First-principles data

[r²SCAN] Si dangling bond (three O back bonds) near the SiO2/Si(001) interface (model 2), 2.6 Å into the amorphous SiO2 from interface 1, total charge 0, reaction: among the atoms of Si• + HCl, a step that breaks H-Cl and Si-H and forms Si-H and Si-Cl (remark: one path at one site in one model; a more direct path may be much lower; only H's modes are counted, with one too many at the saddle; not checked against measurements): ZPE correction to the forward barrier (H) = -0.024 eV, ZPE correction to the forward barrier (D) = -0.017 eV, ΔE_ZPE,rev (H) = 0.117 eV, ΔE_ZPE,rev (D) = 0.083 eV, zero-point energy contribution to ΔE of reaction, with hydrogen = -0.141 eV, reaction ZPE change, products minus reactants, with D = -0.100 eV
[r²SCAN] a Si dangling bond (backed by two C and one N) near the interface of nitrided SiO2 on 4H-SiC(11-20), 0.6 Å into the 4H-SiC from interface 1, total charge 0, reaction: Si• + H2 → Si-H + H (remark: one path at one site in one model; a doubtful saddle; no saddle lies above both ends; only H's modes are counted; the same calculation in HSE06 missed its lab check): ZPE correction to the forward barrier (H) = -0.110 eV, ZPE correction to the forward barrier (D) = -0.078 eV, ΔE_ZPE,rev (H) = 0.000 eV, ΔE_ZPE,rev (D) = 0.000 eV, zero-point energy contribution to ΔE of reaction, with hydrogen = -0.110 eV, reaction ZPE change, products minus reactants, with D = -0.078 eV
[r²SCAN] a Si dangling bond (backed by three Si) near the interface of HfO2/SiO2 on Si(001), 0.6 Å into the Si from interface 4, the lower (001) face of Si against SiO2, total charge 0, reaction: Si• + NH3 → Si-NH2 + H (remark: one path at one site in one model; the released atom ends up bonded, not free; the bonds that change differ from those named; the products have a lower arrangement; only H's modes are counted; not checked against measurements): ZPE correction to the forward barrier (H) = -0.240 eV, ZPE correction to the forward barrier (D) = -0.170 eV, ΔE_ZPE,rev (H) = -0.064 eV, ΔE_ZPE,rev (D) = -0.046 eV, zero-point energy contribution to ΔE of reaction, with hydrogen = -0.175 eV, reaction ZPE change, products minus reactants, with D = -0.124 eV
[r²SCAN] V_O defect in the interface region of a-SiO2 on a-InGaZnO4, 0.3 Å into the amorphous SiO2 from interface 1, total charge +1, reaction: H in the O vacancy → the vacancy + H on a nearby anion (remark: one path at one site in one model; may include a change elsewhere in the stack; only H's modes are counted; not checked against measurements): ZPE correction to the forward barrier (H) = -0.079 eV, ZPE correction to the forward barrier (D) = -0.056 eV, ΔE_ZPE,rev (H) = -0.165 eV, ΔE_ZPE,rev (D) = -0.117 eV, zero-point energy contribution to ΔE of reaction, with hydrogen = 0.087 eV, reaction ZPE change, products minus reactants, with D = 0.061 eV
[r²SCAN] V_O defect in the interface region of a-Al2O3 on a-In3GaZn2O8, 2.6 Å into the amorphous In3GaZn2O8 from interface 1, total charge 0, reaction: the O vacancy + H2 → 2 H on its cations (remark: one path at one site in one model; the reactants have a lower arrangement; only H's modes are counted, with one too many at the saddle; not checked against measurements): ZPE correction to the forward barrier (H) = -0.098 eV, ZPE correction to the forward barrier (D) = -0.069 eV, ΔE_ZPE,rev (H) = -0.043 eV, ΔE_ZPE,rev (D) = -0.030 eV, zero-point energy contribution to ΔE of reaction, with hydrogen = -0.055 eV, reaction ZPE change, products minus reactants, with D = -0.039 eV
[r²SCAN] a regular O atom near the interface of amorphous HfO2 on amorphous InGa3Zn2O8, 0.2 Å into the amorphous HfO2 from interface 1, total charge +1, reaction: O-H → H on another O, sought towards the channel's middle (remark: one path at one site in one model; only H's modes are counted; not checked against measurements): ZPE correction to the forward barrier (H) = -0.137 eV, ZPE correction to the forward barrier (D) = -0.097 eV, ΔE_ZPE,rev (H) = -0.142 eV, ΔE_ZPE,rev (D) = -0.100 eV, zero-point energy contribution to ΔE of reaction, with hydrogen = 0.005 eV, reaction ZPE change, products minus reactants, with D = 0.004 eV
[r²SCAN] an O vacancy near the interface of amorphous Al2O3 on bixbyite In2O3(001), 1.1 Å into the amorphous Al2O3 from interface 2, total charge +1, reaction: H in the O vacancy → the vacancy + H on a nearby anion (remark: one path at one site in one model; an end point may not be fully relaxed; more than one step, with one saddle converged; the products have a lower arrangement; only H's modes are counted, with one too many at the saddle; not checked against measurements): ZPE correction to the forward barrier (H) = 0.111 eV, ZPE correction to the forward barrier (D) = 0.079 eV, ΔE_ZPE,rev (H) = -0.005 eV, ΔE_ZPE,rev (D) = -0.003 eV, zero-point energy contribution to ΔE of reaction, with hydrogen = 0.116 eV, reaction ZPE change, products minus reactants, with D = 0.082 eV
[r²SCAN] a Ge dangling bond (backed by two O and one Ge) near the interface of GeO2 on Ge(001) (model 2), 1.1 Å into the amorphous GeO2 from interface 1, total charge +1, reaction: Ge-H + H on an anion → bare Ge + H2 (remark: one path at one site in one model; the bonds that change differ from those named; only H's modes are counted; not checked against measurements): ZPE correction to the forward barrier (H) = -0.133 eV, ZPE correction to the forward barrier (D) = -0.094 eV, ΔE_ZPE,rev (H) = 0.018 eV, ΔE_ZPE,rev (D) = 0.013 eV, zero-point energy contribution to ΔE of reaction, with hydrogen = -0.151 eV, reaction ZPE change, products minus reactants, with D = -0.107 eV
[r²SCAN] a regular O atom near the interface of amorphous HfO2 on amorphous InGaZn4O7, 0.6 Å into the amorphous InGaZn4O7 from interface 1, total charge +1, reaction: O-H → H on another O, sought towards the channel's middle (remark: one path at one site in one model; only H's modes are counted; not checked against measurements): ZPE correction to the forward barrier (H) = -0.135 eV, ZPE correction to the forward barrier (D) = -0.095 eV, ΔE_ZPE,rev (H) = -0.138 eV, ΔE_ZPE,rev (D) = -0.098 eV, zero-point energy contribution to ΔE of reaction, with hydrogen = 0.003 eV, reaction ZPE change, products minus reactants, with D = 0.002 eV
[r²SCAN] threefold-coordinated Si atom bonded to two O and one Si near the interface of SiO2 on Si0.75Ge0.25(110) strained to the in-plane lattice constant of Si, 1.4 Å into the amorphous SiO2 from interface 1, total charge 0, reaction: Si-H + H′2 → Si-H′ + HH′ (remark: one path at one site in one model; only H's modes are counted; the same calculation in HSE06 missed its lab check): ZPE correction to the forward barrier (H) = -0.048 eV, ZPE correction to the forward barrier (D) = -0.034 eV, ΔE_ZPE,rev (H) = 0.011 eV, ΔE_ZPE,rev (D) = 0.008 eV, zero-point energy contribution to ΔE of reaction, with hydrogen = -0.060 eV, reaction ZPE change, products minus reactants, with D = -0.042 eV
[r²SCAN] O vacancy in the near-interface region of crystalline monoclinic HfO2(001) on amorphous SiO2, 2.2 Å into the amorphous SiO2 from interface 1, total charge +1, reaction: among the atoms of Si-H-Si, a step that breaks Hf-O, Hf-O, Si-O, Si-O and Si-H and forms Si-Si and O-H (remark: one path at one site in one model; a more direct path may be much lower; may include a change elsewhere in the stack; the products have a lower arrangement; only H's modes are counted; not checked against measurements): ZPE correction to the forward barrier (H) = -0.084 eV, ZPE correction to the forward barrier (D) = -0.059 eV, ΔE_ZPE,rev (H) = -0.141 eV, ΔE_ZPE,rev (D) = -0.100 eV, zero-point energy contribution to ΔE of reaction, with hydrogen = 0.057 eV, reaction ZPE change, products minus reactants, with D = 0.040 eV
[r2SCAN+rVV10] S vacancy in the near-interface region of amorphous HfO2 on a single MoS2 layer, 1.5 Å into the monolayer MoS2 from interface 1, total charge +1, reaction: H in the S vacancy → the vacancy + H on a nearby anion (remark: one path at one site in one model; the products have a lower arrangement; only H's modes are counted; not checked against measurements): ZPE correction to the forward barrier (H) = -0.001 eV, ZPE correction to the forward barrier (D) = -0.001 eV, ΔE_ZPE,rev (H) = -0.126 eV, ΔE_ZPE,rev (D) = -0.089 eV, zero-point energy contribution to ΔE of reaction, with hydrogen = 0.125 eV, reaction ZPE change, products minus reactants, with D = 0.088 eV
[r²SCAN] Si dangling bond (backed by one Ge, one O and one Si) near the interface of HfO2/SiO2 on Si0.5Ge0.5(001) strained to Si, 0.4 Å into the Si0.5Ge0.5 from interface 4, the lower (001) face of Si0.5Ge0.5 against SiO2, total charge 0, reaction: Si-H → bare Si + H in a nearby bond (remark: one path at one site in one model; the bonds that change differ from those named; only H's modes are counted; the same calculation in HSE06 missed its lab check): ZPE correction to the forward barrier (H) = -0.059 eV, ZPE correction to the forward barrier (D) = -0.042 eV, ΔE_ZPE,rev (H) = -0.069 eV, ΔE_ZPE,rev (D) = -0.049 eV, zero-point energy contribution to ΔE of reaction, with hydrogen = 0.010 eV, reaction ZPE change, products minus reactants, with D = 0.007 eV
[r²SCAN] interface between Si4O5N2 and Si(001), Si dangling bond (backed by three Si, a centre of the Pb family) near the interface, 0.9 Å into the Si from interface 1, total charge +1, reaction: among the atoms of Si-H + H in a bond of the channel, a step that breaks Si-H and Si-H and forms Si-Si and H-H (remark: one path at one site in one model; a more direct path may be much lower; the end is hardly a minimum; the end differs between HSE06 and r2SCAN; a lower spin state wasn't relaxed; only H's modes are counted; the same calculation in HSE06 missed its lab check): ZPE correction to the forward barrier (H) = -0.026 eV, ZPE correction to the forward barrier (D) = -0.018 eV, ΔE_ZPE,rev (H) = -0.016 eV, ΔE_ZPE,rev (D) = -0.011 eV, zero-point energy contribution to ΔE of reaction, with hydrogen = -0.010 eV, reaction ZPE change, products minus reactants, with D = -0.007 eV
[r²SCAN] a regular As-As bond near the interface of Al2O3 on As-terminated In0.5Ga0.5As(001), 1.2 Å into the In0.5Ga0.5As from interface 1, the upper As-terminated (001) face of In0.5Ga0.5As against Al2O3, total charge +1, reaction: among the atoms of As-H-As, a step that breaks As-As and As-H and forms As-As, O-H and Al-O (remark: one path at one site in one model; a more direct path may be much lower; more than one step, with one saddle converged; the products have a lower arrangement; only H's modes are counted; not checked against measurements): ZPE correction to the forward barrier (H) = -0.081 eV, ZPE correction to the forward barrier (D) = -0.057 eV, ΔE_ZPE,rev (H) = -0.169 eV, ΔE_ZPE,rev (D) = -0.119 eV, zero-point energy contribution to ΔE of reaction, with hydrogen = 0.088 eV, reaction ZPE change, products minus reactants, with D = 0.062 eV
[r²SCAN] V_O defect in the interface region of a-Al2O3 on a-InGaZn4O7, 1.4 Å into the amorphous InGaZn4O7 from interface 2, total charge +2, reaction: H in the O vacancy + H on a nearby anion → the vacancy + H2 (remark: one path at one site in one model; only H's modes are counted; not checked against measurements): ZPE correction to the forward barrier (H) = -0.160 eV, ZPE correction to the forward barrier (D) = -0.113 eV, ΔE_ZPE,rev (H) = -0.049 eV, ΔE_ZPE,rev (D) = -0.035 eV, zero-point energy contribution to ΔE of reaction, with hydrogen = -0.111 eV, reaction ZPE change, products minus reactants, with D = -0.078 eV